Calculated properties

Formula & Space group & System & Theory & Remark & Substitutional energy [eV] \\
\hline
Heusler MgNi$_{2}$Sb & - & substitutional Ge impurity at the Sb site (GeSb), 1 in every 8 substituted & r2SCAN & - & -0.12 \\
triclinic Hg$_{5}$Se$_{7}$Zn$_{2}$ & No. 1 & substitutional As impurity at the Se site (AsSe) (site 2 of 4), 1 in every 14 substituted & SevenNet-0 (machine-learned potential) & - & 0.70 \\
tetragonal dizirconium silicide & No. 140 & substitutional Nb impurity at the Zr site (NbZr), 1 in every 16 substituted & PET-OMAD-S (machine-learned potential) & - & 0.41 \\
HfNbTe4 & P-3m1 & Bi substituting for Nb, 1 in 4 & rMS-RPBEl & doubtful: it includes the strain energy of another functional's geometry & 1.66 \\
monoclinic ClH$_{2}$O$_{2}$Yb & No. 11 & substitutional Se impurity at the Cl site (SeCl), 1 in every 4 substituted & optB88-vdW & doubtful: it includes the strain energy of another functional's geometry & 6.01 \\
orthorhombic HfSiW & No. 62 & substitutional Nb impurity at the Hf site (NbHf), 1 in every 8 substituted & LDA & doubtful: it includes the strain energy of another functional's geometry & 0.74 \\
tetragonal HfN$_{2}$OTi & No. 107 & substitutional Zr impurity at the Ti site (ZrTi), 1 in every 5 substituted & r2SCAN & - & -0.54 \\
tetragonal silver tetraiodomercurate & No. 121 & substitutional Cd impurity at the Hg site (CdHg), 1 in every 8 substituted & HSE06 & - & -0.96 \\
rhombohedral BiCuSr & No. 160 & substitutional Ni impurity at the Cu site (NiCu) (7-fold site), 1 in every 8 substituted & HSE06 & - & 0.38 \\
tetragonal CoHfSi & No. 129 & substitutional Cu impurity at the Co site (CuCo), 1 in every 8 substituted & PET-OMat-S (machine-learned potential) & - & 1.11 \\
tetragonal AlCrMn & No. 107 & substitutional Fe impurity at the Cr site (FeCr), 1 in every 9 substituted & r²SCAN+rVV10 & - & 0.30 \\
tetragonal InNi$_{5}$Te & No. 123 & substitutional I impurity at the Te site (ITe), 1 in every 4 substituted & r²SCAN+SOC & - & 1.52 \\
tetragonal TaV$_{2}$W$_{3}$ & No. 123 & substitutional Re impurity at the W site (Re$_{\mathrm{W}}$) (next to 8 V and 6 W), 1 in every 12 substituted & PET-MAD-S 1.6 (machine-learned potential) & - & -0.61 \\
ZrMo2ReS8 & Pmm2 & substitutional Bi impurity at the Mo site (BiMo) (site 2 of 2), site fraction 1/4 & vdW-DF-cx & doubtful: it includes the strain energy of another functional's geometry & 4.39 \\
Sr2Ti3O8 & C2/m & Sc substituting for Ti (site 2 of 2), 1 in 6 & PET-OMat-S+D3(BJ) (machine-learned potential) & - & 1.00 \\
monoclinic C$_{7}$GeSi$_{6}$Sn$_{2}$ & No. 8 & substitutional As impurity at the C site (AsC) (site 2 of 7), 1 in every 14 substituted & PET-MAD-S 1.6 (machine-learned potential) & - & 2.62 \\